DFT results

tetragonal ordered Ba0.2Ca0.8Pd (space group P4/mmm), Au(Pd) (13-fold site), 1/20 substitution by r²SCAN -> ΔE_sub -0.6 eV